r2SCAN+rVV10 predicts that the etch step (*Ge)GeF3 + HF(g) → *GeH + GeF4(g) (HF breaking the last Ge-Ge back bond; once the site has reacted with 2 F2) on Ge(110), with one F on each top Ge atom (1.36 nm² cell) (remark: may include the relief of strain in an etched pit; other bonds change too) has a ZPE correction to the reaction energy (separated reactants → separated products) of -0.01 eV. r2SCAN+rVV10 gives the reaction O-GaMe2* + O3 → O-GaMe(OOOMe)* (oxidant's insertion; following O-H* + GaMe3 → O-GaMe2* + CH4; the grafted Ga is bonded to one O and one OH of the surface) on α-cristobalite SiO2(101) with 4.9 single silanols per nm² (1.63 nm² cell) a zero-point energy correction to the reaction energy from the separated reactants to the product of 0.16 eV.